Simulation summary

[SOGGA] Ba2Pt6SnGe in C2/m, neutral Pt interstitial, 30-atom cell: density of electronic states g(E) within roughly 0.4 eV on either side of the Fermi level = 0.390 states/eV per atom